Computed values

formula & case & method & remark & result \\
\hline
CHCHCHCHC* + O* -> CCHCHCHC* + OH* on Rh (111) & - & harmonic transition-state theory on RPBE//rev-vdW-DF2 & - & log10 k_fwd (s⁻¹ per site, unit coverages) at 200 °C 0.3; log10 k_fwd (s⁻¹ per site, unit coverages) at 300 °C 2.7; log10 k_fwd (s⁻¹ per site, unit coverages) at 400 °C 4.4; base-10 logarithm of the per-site reverse rate constant in s⁻¹ at 300 °C and unit coverages 1.8 \\
CHCHCHCHC* → CHCHCHC* + CH* on N/Ti-terminated TiN(100) & - & harmonic transition-state theory on r2SCAN+rVV10//rev-vdW-DF2 & the same calculation in rev-vdW-DF2 missed its lab check on barriers & log₁₀ of the forward rate constant k_f (s⁻¹) at 200 °C 0.6; log₁₀ of the forward rate constant k_f (s⁻¹) at 300 °C 2.7; log₁₀ of the forward rate constant k_f (s⁻¹) at 400 °C 4.2; base-10 logarithm of the per-site reverse rate constant in s⁻¹ at 300 °C and unit coverages 9.3 \\
decomposition of adsorbed MoO(C₆H₆) to adsorbed MoO and adsorbed C₆H₆ on the Mo(111) surface & - & harmonic transition-state theory on optB88-vdW//rev-vdW-DF2 & the same calculation in rev-vdW-DF2 missed its lab check on barriers; no saddle, as the path falls straight to the products & log₁₀ of the forward rate constant k_f (s⁻¹) at 200 °C 7.1; log₁₀ of the forward rate constant k_f (s⁻¹) at 300 °C 8.2; log₁₀ of the forward rate constant k_f (s⁻¹) at 400 °C 9.0; base-10 logarithm of the per-site reverse rate constant in s⁻¹ at 300 °C and unit coverages 9.3 \\
the reaction COH* → CO* + H* on Ru/Si-terminated CsCl-type RuSi(110) & - & harmonic transition-state theory on r2SCAN+rVV10//rev-vdW-DF2 & the same calculation in rev-vdW-DF2 missed its lab check on barriers & log₁₀ of the forward rate constant k_f (s⁻¹) at 200 °C 6.0; log₁₀ of the forward rate constant k_f (s⁻¹) at 300 °C 7.2; log₁₀ of the forward rate constant k_f (s⁻¹) at 400 °C 8.1; base-10 logarithm of the per-site reverse rate constant in s⁻¹ at 300 °C and unit coverages -6.2 \\
loss of one F atom from adsorbed AlCl₃F to the surface, forming AlCl₃* and F*, on Al-terminated Al₃Ta(110) & - & harmonic transition-state theory on rev-vdW-DF2 & this method missed its lab check on barriers & log₁₀ of the forward rate constant k_f (s⁻¹) at 200 °C 9.4; log₁₀ of the forward rate constant k_f (s⁻¹) at 300 °C 10.1; log₁₀ of the forward rate constant k_f (s⁻¹) at 400 °C 10.5; base-10 logarithm of the per-site reverse rate constant in s⁻¹ at 300 °C and unit coverages 10.7 \\
reaction Ir(hfac)(CO)2* → Ir(CF3C(O)CC(CF3)O)(CO)2* + H* on Ir(111) & hfac: hexafluoroacetylacetonate & harmonic transition-state theory on optB88-vdW//rev-vdW-DF2 & the same calculation in rev-vdW-DF2 missed its lab check on barriers & log₁₀ of the forward rate constant k_f (s⁻¹) at 200 °C 2.2; log₁₀ of the forward rate constant k_f (s⁻¹) at 300 °C 4.2; log₁₀ of the forward rate constant k_f (s⁻¹) at 400 °C 5.6; base-10 logarithm of the per-site reverse rate constant in s⁻¹ at 300 °C and unit coverages 3.1; log10 of the reactive uptake coefficient per gas-surface collision at T = 300 °C 0.0 \\
reaction cyclo[C(CH2CH3)CH2CH2CHCH]* → EtCpH* + H* on Ru(0001) & EtCpH: 1-ethylcyclopentadiene & harmonic transition-state theory on RPBE//rev-vdW-DF2 & - & log₁₀ of the forward rate constant k_f (s⁻¹) at 200 °C 9.8; log₁₀ of the forward rate constant k_f (s⁻¹) at 300 °C 10.5; log₁₀ of the forward rate constant k_f (s⁻¹) at 400 °C 11.0; base-10 logarithm of the per-site reverse rate constant in s⁻¹ at 300 °C and unit coverages 6.5 \\
CCCC* -> CCC* + C* at the Si-terminated tetragonal MoSi₂ (112) surface & - & harmonic transition-state theory on rev-vdW-DF2 & this method missed its lab check on barriers & log₁₀ of the forward rate constant k_f (s⁻¹) at 200 °C -4.9; log₁₀ of the forward rate constant k_f (s⁻¹) at 300 °C -1.6; log₁₀ of the forward rate constant k_f (s⁻¹) at 400 °C 0.7 \\
elementary step TiHCl₃* → TiCl₃* + H* on the Al-terminated (110) surface of γ-TiAl & - & harmonic transition-state theory on rev-vdW-DF2 & this method missed its lab check on barriers & log₁₀ of the forward rate constant k_f (s⁻¹) at 200 °C 8.5; log₁₀ of the forward rate constant k_f (s⁻¹) at 300 °C 9.4; log₁₀ of the forward rate constant k_f (s⁻¹) at 400 °C 10.1; base-10 logarithm of the per-site reverse rate constant in s⁻¹ at 300 °C and unit coverages 8.5 \\
SiH₃SiH₂SiH₂(ads) → SiH₃SiH₂(ads) + SiH₂(ads) on NiSi₂(111) with Si termination & - & harmonic transition-state theory on optB88-vdW//rev-vdW-DF2 & the same calculation in rev-vdW-DF2 missed its lab check on barriers & log₁₀ of the forward rate constant k_f (s⁻¹) at 200 °C 3.9; log₁₀ of the forward rate constant k_f (s⁻¹) at 300 °C 5.4; log₁₀ of the forward rate constant k_f (s⁻¹) at 400 °C 6.4; base-10 logarithm of the per-site reverse rate constant in s⁻¹ at 300 °C and unit coverages 4.0 \\
the reaction SiHCl3* → SiCl3* + H* on Si-terminated CoSi2(111) precovered with 9.0 Cl per nm² & 1.12 nm² cell & harmonic transition-state theory on optB88-vdW//rev-vdW-DF2 & the same calculation in rev-vdW-DF2 missed its lab check on clean surfaces' barriers; the surface itself rearranges; the barrier may be too high, as the path starts above the reactants' lowest state; the layer rearranges into a higher form than its reference, and a lower one may exist; may include a further rebuilding of the surface; may be too fast, as any rise to the separated fragments isn't counted & log₁₀ of the forward rate constant k_f (s⁻¹) at 200 °C -17.1; log₁₀ of the forward rate constant k_f (s⁻¹) at 300 °C -12.2; log₁₀ of the forward rate constant k_f (s⁻¹) at 400 °C -8.7 \\
MoF₂* + H* -> MoF* + HF* step on the Si-terminated Mo₃Si(110) slab & - & harmonic transition-state theory on optB88-vdW//rev-vdW-DF2 & the same calculation in rev-vdW-DF2 missed its lab check on barriers; the saddle is only one stage's, and another may be higher; DFT didn't follow the whole path & log10 k_fwd (s⁻¹ per site, unit coverages) at 200 °C 0.7; log10 k_fwd (s⁻¹ per site, unit coverages) at 300 °C 2.9; log10 k_fwd (s⁻¹ per site, unit coverages) at 400 °C 4.4; base-10 logarithm of the per-site reverse rate constant in s⁻¹ at 300 °C and unit coverages 6.8 \\
I loss from adsorbed Mo(NH₂)I₃ to give Mo(NH₂)I₂* and I* on β-Mo₂N(001) with Mo/N termination & - & harmonic transition-state theory on r2SCAN+rVV10//rev-vdW-DF2 & the same calculation in rev-vdW-DF2 missed its lab check on barriers; the program warned about an electronic state; close to its periodic image, so may depend on the cell's size; may include the slab's own magnetism; further bonds break past the saddle & log₁₀ of the forward rate constant k_f (s⁻¹) at 200 °C 13.0; log₁₀ of the forward rate constant k_f (s⁻¹) at 300 °C 13.1; log₁₀ of the forward rate constant k_f (s⁻¹) at 400 °C 13.1 \\
the reaction CH3NH* → CH2NH* + H* on Al-terminated RuAl(100) & - & harmonic transition-state theory on rev-vdW-DF2 & this method missed its lab check on barriers & log₁₀ of the forward rate constant k_f (s⁻¹) at 200 °C 0.3; log₁₀ of the forward rate constant k_f (s⁻¹) at 300 °C 2.6; log₁₀ of the forward rate constant k_f (s⁻¹) at 400 °C 4.1; base-10 logarithm of the per-site reverse rate constant in s⁻¹ at 300 °C and unit coverages 7.1 \\
SiCl₂I(a) → SiCl₂(a) + I(a) on CoSi(100)-Co/Si & - & harmonic transition-state theory on r2SCAN+rVV10//rev-vdW-DF2 & the same calculation in rev-vdW-DF2 missed its lab check on barriers; the slab's lower magnetic state isn't used & log₁₀ of the forward rate constant k_f (s⁻¹) at 200 °C 11.2; log₁₀ of the forward rate constant k_f (s⁻¹) at 300 °C 11.4; log₁₀ of the forward rate constant k_f (s⁻¹) at 400 °C 11.6; base-10 logarithm of the per-site reverse rate constant in s⁻¹ at 300 °C and unit coverages 10.7 \\
the reaction Al(CH3CH(CH2)CH3)(dmap)* → Al(dmap)* + CH3CH(CH2)CH3* on Al/Ni-terminated NiAl(110) & dmap: 1-dimethylamino-2-propoxide & harmonic transition-state theory on RPBE//rev-vdW-DF2 & - & log₁₀ of the forward rate constant k_f (s⁻¹) at 200 °C 0.0; log₁₀ of the forward rate constant k_f (s⁻¹) at 300 °C 2.2; log₁₀ of the forward rate constant k_f (s⁻¹) at 400 °C 3.7; base-10 logarithm of the per-site reverse rate constant in s⁻¹ at 300 °C and unit coverages 5.8 \\
the reaction SiH3I* → SiH3* + I* on Si-terminated PtSi(011) (axes b < a < c) & - & harmonic transition-state theory on r2SCAN+rVV10//rev-vdW-DF2 & the same calculation in rev-vdW-DF2 missed its lab check on barriers & log₁₀ of the forward rate constant k_f (s⁻¹) at 200 °C 11.2; log₁₀ of the forward rate constant k_f (s⁻¹) at 300 °C 11.3; log₁₀ of the forward rate constant k_f (s⁻¹) at 400 °C 11.4; base-10 logarithm of the per-site reverse rate constant in s⁻¹ at 300 °C and unit coverages -2.5; log10 of the reactive uptake coefficient per gas-surface collision at T = 300 °C -0.2 \\
elementary step CHCHCHCHCHO* + * → CHCHCHCCHO* + H* on Cu(111) & - & harmonic transition-state theory on r2SCAN+rVV10//rev-vdW-DF2 & the same calculation in rev-vdW-DF2 missed its lab check on barriers & log₁₀ of the forward rate constant k_f (s⁻¹) at 200 °C 1.3; log₁₀ of the forward rate constant k_f (s⁻¹) at 300 °C 3.3; log₁₀ of the forward rate constant k_f (s⁻¹) at 400 °C 4.8; base-10 logarithm of the per-site reverse rate constant in s⁻¹ at 300 °C and unit coverages 6.9 \\
CHOH* → CH* + OH* on Al/Sc-terminated Al₃Sc(111) & - & harmonic transition-state theory on RPBE//rev-vdW-DF2 & - & log₁₀ of the forward rate constant k_f (s⁻¹) at 200 °C 9.4; log₁₀ of the forward rate constant k_f (s⁻¹) at 300 °C 10.1; log₁₀ of the forward rate constant k_f (s⁻¹) at 400 °C 10.6; base-10 logarithm of the per-site reverse rate constant in s⁻¹ at 300 °C and unit coverages -0.9 \\
H-elimination step SiHN(C(CH₃)(NCH₃))(CH₃)(ad) → SiN(C(CH₃)(NCH₃))(CH₃)(ad) + H(ad) on Ni(111) & - & harmonic transition-state theory on RPBE//rev-vdW-DF2 & - & log₁₀ of the forward rate constant k_f (s⁻¹) at 200 °C 4.2; log₁₀ of the forward rate constant k_f (s⁻¹) at 300 °C 5.6; log₁₀ of the forward rate constant k_f (s⁻¹) at 400 °C 6.6; base-10 logarithm of the per-site reverse rate constant in s⁻¹ at 300 °C and unit coverages -1.0 \\